Computed values

## cuprite Cu2O, (111) in-plane biaxial strain of +2.4%, no out-of-plane cell relaxation
PET-OMAD-S (machine-learned potential) results
elastic strain energy: 10.85 meV atom⁻¹
average in-plane stress (tensile positive): 5.420 GPa

## TiSnS4 (Cm), -2% biaxial strain in the (100) plane
PBE+D3(BJ) results
average DOS within approximately ±0.4 eV of the Fermi level: 0.185 states/eV per atom
elastic strain energy: 7.601 meV atom⁻¹
average in-plane stress (tensile positive): -2.904 GPa

## NbAs2O6 (Pbca)
SevenNet-l3i5 (machine-learned potential) results
remark: without LO-TO splitting
maximum zone-center phonon frequency (no LO-TO splitting): 878 cm^-1

## cubic BaTiO3 (Pm-3m)
HSEsol results
theoretical E_g^dir: 3.163 eV
experiment: band gap 3.41 eV (thermal gap from high-temperature equilibrium conductivity (above 600 C), conductivity minimum vs PO2)

## Fe3Ni4Hg (Pmmm), (001) in-plane biaxial strain of +1.6%, no out-of-plane cell relaxation
PBE results
average DOS within approximately ±0.2 eV of the Fermi level: 0.826 states/eV per atom
spin polarisation near the Fermi level: -57.03 %
largest atomic spin magnetic moment: 2.842 μ_B
elastic strain energy: 6.303 meV atom⁻¹
average in-plane stress (tensile positive): 5.200 GPa

## ZrBr (R-3m), (0001) in-plane biaxial strain of +2.4%, no out-of-plane cell relaxation
vdW-DF-cx results
remark: doubtful
average DOS within approximately ±0.2 eV of the Fermi level: 0.167 states/eV per atom

## MoPt2 (Immm)
PBE results
average DOS within approximately ±0.2 eV of the Fermi level: 0.595 states/eV per atom
mean Fermi velocity ⟨v_F⟩: 5.426 10⁵ m/s

## TiSiO4 (Pmn21)
HSE06 results
theoretical E_g^dir: 3.174 eV

## Pb2GeSn (P3m1), at 3 GPa
r²SCAN results
average DOS within approximately ±0.2 eV of the Fermi level: 0.321 states/eV per atom

## LaSbTe (P4/nmm), +1.6% biaxial strain parallel to (110)
PBE results
elastic strain energy: 6.139 meV atom⁻¹
average in-plane stress (tensile positive): 1.863 GPa

## RuRhAl2 (P4/mmm), under uniaxial strain of +2% in the [110] direction, other dimensions fixed
PBE results
min. optical phonon freq. at Γ (imag. as negative): 124.5 cm^-1

## SnSi4C3Ge2 (P3m1)
MACE-MPA-0 (machine-learned potential) results
formation energy: 0.05 eV atom⁻¹